Computed values

| Formula | Symmetry | Case | Method | Remark | Result |
|---|---|---|---|---|---|
| monoclinic HfO2 | P21/c | Mg on Hf's site next to Zr on Hf's site, charge 0, atom: O with 1 O at 1.50 Å, 1 Hf at 2.19 Å, 1 Zr at 2.22 Å and 1 Mg at 2.27 Å, 2.2 Å from the defect | r2SCAN ΔSCF | such values missed their lab check | O 1s binding energy shift with respect to the corresponding site in the pristine bulk 2.41 eV; O 1s BE shift referenced to the mean over O sites in the pristine host 2.16 eV; initial-state component of the oxygen 1s XPS chemical shift, referenced to the same crystallographic site in the defect-free host 2.36 eV; ΔEB(O 1s) due to final-state effects (vs. the same site in the pristine host) 0.05 eV |
| amorphous Al2O3 on an amorphous InGaZnO4 substrate | - | O atom (bonded to 1 S at 1.71 Å, 1 Al at 1.84 Å and 1 In at 2.15 Å; bonded to the added S; at the interface) at an O vacancy with added S (charge +2; 0.7 Å into the amorphous InGaZnO4 from the interface) in a stack | r2SCAN ΔSCF on HSE06 geometries | atoms' shifts narrowly missed their lab check; one small model of the interface; includes a wider rearrangement of the stack; atoms move off their sites | O 1s CLS vs. the same atom with the defect absent 2.37 eV |
| In-Ga-O in the amorphous phase (In:Ga at. ratio 2:1) | - | O atom (neighbours Ga at 1.98 Å (which has 5 O), In at 2.11 Å (6 O), In at 2.16 Å (6 O), In at 2.19 Å (6 O)), pristine structure from quench run 5 | r2SCAN ΔSCF | not checked against measurements; a learned potential made the glass | O 1s BE shift vs. mean O BE of the defect-free film 0.10 eV |
| amorphous Al2O3 capacitor with TiN(001) electrodes and 5.2 excess O atoms per nm² | - | O atom (bonded to 3 Al at 1.73 to 1.90 Å; 2.8 Å from the defect's centre; 3.5 Å into the amorphous Al2O3 from the electrode's outer plane) at interstitial O (1.7 Å into the amorphous Al2O3 from the electrode's outer plane) in a stack | LAK ΔSCF on r2SCAN geometries | atoms' shifts narrowly missed their lab check; one small model of the interface; the stack has a lower, rebuilt form; includes a wider rearrangement of the stack; atoms move off their sites; the shift's zero is unsure by a few tenths of an eV | O 1s CLS vs. the mean BE 3–5.5 Å from the metal in defect-free a-Al2O3 -0.25 eV |
| Ru(0001)/a-SiO2/Ru(0001) stack with 1.1 extra O atoms per nm² | - | O atom (bonded to 1 Si at 1.57 Å and 1 La at 2.19 Å with an angle of 148°; bonded to the added La; 3.7 Å into the amorphous SiO2 from the electrode's outer plane) at La on Si's site (2.8 Å into the amorphous SiO2 from the electrode's outer plane) in a stack | r2SCAN ΔSCF | atoms' shifts narrowly missed their lab check; one small model of the interface | O 1s CLS vs. the same atom with the defect absent -1.94 eV |
| amorphous InGaZnO4 with an amorphous SiO2 overlayer (model #2) | - | O atom (bonded to 1 H at 0.99 Å, 1 Zn at 1.98 Å and 1 In at 2.01 Å; bonded to the added H; 0.9 Å into the amorphous InGaZnO4 from the interface) at a Ga vacancy with added H (charge 0; 1.3 Å into the amorphous InGaZnO4 from the interface) in a stack | PBEsol ΔSCF on HSE06 geometries | atoms' shifts narrowly missed their lab check; one small model of the interface; includes a wider rearrangement of the stack; atoms move off their sites | O 1s CLS vs. the same atom with the defect absent 0.54 eV; O 1s initial-state shift referenced to the same atom without the defect 0.07 eV; final-state (screening) contribution to the O 1s binding energy shift relative to the same atom in the defect-free structure 0.47 eV |
| amorphous indium gallium zinc oxide with an atomic ratio of In:Ga:Zn = 1:1:4 | - | O atom (neighbours Ga at 1.81 Å (which has 4 O), Zn at 1.95 Å (4 O), Zn at 1.95 Å (4 O)), pristine structure from quench run 5 | r2SCAN ΔSCF | not checked against measurements; a learned potential made the glass | O 1s BE shift vs. mean O BE of the defect-free film -0.35 eV |
| In-Zn-O in the amorphous phase (In:Zn at. ratio 2:1) | - | hydroxyl's O at interstitial H (charge +1) | HSE06 ΔSCF on r2SCAN geometries | a learned potential made the glass; without the cell's charged background, about 0.2 eV higher per unit of positive charge; some sites aren't minima in HSE06; some sites include a lasting rearrangement of the glass | mean O 1s core-level binding-energy shift over 32 sites (relative to the O mean in the defect-free film) 1.53 eV; shift in O 1s core-electron binding energy (ΔCEBE) from the O average of the film without defects, minimum of 32 sites 0.89 eV; O 1s chemical shift with respect to the average O 1s binding energy in the defect-free film, highest of 32 sites 2.30 eV; O 1s BE shift vs. the defect-free film's O mean (average of the 5 sites with 2 In as bonded neighbors) 1.08 eV; site-averaged oxygen 1s core-electron binding energy shift (ΔCEBE) for the 10 sites bonded to 2 indium and 1 zinc atoms, relative to the oxygen mean in the defect-free film 1.67 eV; O 1s BE shift vs. the defect-free film's O mean (average of the 10 sites with 3 In as bonded neighbors) 1.60 eV |
| amorphous indium gallium zinc oxide with an atomic ratio of In:Ga:Zn = 1:4:1 | - | O atom (of a hydroxyl; neighbours Ga at 1.84 Å (which has 4 O), Zn at 2.05 Å (4 O); H at 0.981 Å; 0.98 Å from the defect) at interstitial H (charge +1; as a hydroxyl; nearest metals Ga at 2.4 Å, Zn at 2.5 Å, Ga at 3.1 Å, Ga at 3.2 Å and Ga at 3.3 Å) | HSE06 ΔSCF on r2SCAN geometries | a learned potential made the glass; includes a lasting rearrangement of the glass; without the cell's charged background, about 0.2 eV higher per unit of positive charge | O 1s BE shift vs. mean O BE of the defect-free film 1.60 eV |
| Mo(110)/a-SiO2/Mo(110) stack with 1.8 extra O atoms per nm² | - | O atom (bonded to 2 Si at 1.65 Å with an angle of 123°; 2.9 Å from the defect's centre; 3.3 Å into the amorphous SiO2 from the electrode's outer plane) at C on O's site (1.4 Å outside the electrode's outer plane) in a stack | r2SCAN ΔSCF | atoms' shifts narrowly missed their lab check; one small model of the interface; the stack has a lower, rebuilt form | O 1s CLS vs. the same atom with the defect absent -0.55 eV |
| In-Ga-O in the amorphous phase (In:Ga at. ratio 1:2) | - | O atom (of a hydroxyl; neighbours In at 2.18 Å (which has 5 O), In at 2.21 Å (5 O); H at 0.970 Å; 0.97 Å from the defect) at interstitial H (charge -1; as a hydroxyl; nearest metals Ga at 2.3 Å, In at 2.5 Å, In at 2.5 Å, In at 2.8 Å and Ga at 3.1 Å) | HSE06 ΔSCF on r2SCAN geometries | a learned potential made the glass; metals trap two of the electrons, and in HSE06 such forms are almost never as stable as charge +1; includes a lasting rearrangement of the glass; without the cell's charged background, about 0.2 eV higher per unit of positive charge | O 1s BE shift vs. mean O BE of the defect-free film 0.33 eV |
| HfO2/SiO2 on a (001)-oriented silicon substrate | - | O atom (bonded to 1 Si at 1.69 Å and 2 Hf at 1.99 to 2.32 Å; 2.0 Å from the defect's centre; 0.3 Å into the amorphous SiO2 from the SiO2/HfO2 interface nearest the channel's upper face) at an O vacancy (charge 0; 0.5 Å into the amorphous SiO2 from the SiO2/HfO2 interface nearest the channel's upper face) in a stack | PBEsol ΔSCF on HSE06 geometries | atoms' shifts narrowly missed their lab check; one small model of the interface; a final state kept from drawing electrons into an empty level; without the defect, a final state kept from drawing electrons into an empty level | O 1s CLS vs. the same atom with the defect absent 0.47 eV; O 1s initial-state shift referenced to the same atom without the defect 0.58 eV; final-state (screening) contribution to the O 1s binding energy shift relative to the same atom in the defect-free structure -0.11 eV |